N₅Ta₂V [#6]
functional: r²SCAN
ΔEf: -1.07 eV/atom

CdLu₂N₈O₂₄ [#82]
functional: HSE
ΔEf: -0.79 eV/atom

GaN₄SbZn₂ [#82]
functional: r2SCAN+rVV10
crystal density: 6.36 g/cc
signed distance to the hull of all other phases (positive above): 4 meV atom⁻¹
energy of cohesion: 3.76 eV/atom

B₄C [#8]
functional: r²SCAN
crystal density: 2.54 g/cc
signed distance to the hull of all other phases (positive above): -41 meV atom⁻¹
energy of cohesion: 6.58 eV/atom
experimental value: B4C (R-3m): density 2.51 g/cm³ (ceramic, sintered), cohesive energy 3020 kJ/mol

Ca₃GeS [#63], start: HSE06
functional: G0W0@HSE06 with spin-orbit coupling
energy margin of the topological classification (G0W0): 0.23 eV
signed inversion gap at the G0W0 level (negative when bands are inverted): 0.23 eV
lasting inversion energy E_inv at the G_0W_0 level: 0.23 eV

Fe₃Ga₂Hf₃Si [#189]
functional: r²SCAN
mean atomic volume: 15.4 A^3/atom

CuCr3S5 [Pna21]
functional: HSE
calculated minimum direct band gap: 1.12 eV

Be₃P₂ [#113]
functional: r²SCAN
mean atomic volume: 12.8 A^3/atom

Ca₃O₅Zr [#14]
functional: r²SCAN
ΔEf: -3.40 eV/atom

scheelite-type GeHfO₄
functional: r²SCAN
shear modulus: 104 GPa
E: 273 GPa

BaO₅SnZr [#12]
functional: r²SCAN
crystal density: 6.37 g/cc
signed distance to the hull of all other phases (positive above): 86 meV atom⁻¹
energy of cohesion: 6.02 eV/atom

As₂PdS₄ [#14]
functional: r2SCAN+rVV10
mean atomic volume: 21.9 A^3/atom